Simulation summary

formula; system; method; remark; ¹⁷O NMR quadrupolar coupling parameter C_Q [MHz]; quadrupole asymmetry parameter η
amorphous InGaZnO4 of low density (5.24 g/cm³); "O atom (bonded to 2 Ga and 1 Zn; 2.94 Å from the defect) at an O vacancy holding one H (charge -1; as H on metal; the missing O was bonded to 2 Ga and 1 Zn; nearest metals Ga at 1.8 Å, Zn at 2.0 Å, Ga at 2.8 Å, Zn at 3.1 Å and Zn at 3.6 Å)"; r2SCAN; "such values missed their lab check; a learned potential made the glass; it may ionize in a larger cell; metals trap two of the electrons, and in HSE06 such forms are almost never as stable as charge +1"; -5.01; 0.77